formula	system	method	remark	¹⁷O quadrupolar coupling constant C_Q [MHz]
amorphous oxide of In and Zn in the atomic ratio 1:5	O atom (bonded to 2 In and 2 Zn; 3.70 Å from the defect) at an O vacancy (charge +2; the missing O was bonded to 2 In and 2 Zn; nearest metals Zn at 2.3 Å, Zn at 2.4 Å, In at 2.4 Å, In at 2.7 Å and Zn at 2.9 Å)	HSE06 on r2SCAN geometries	such values missed their lab check; a learned potential made the glass	2.52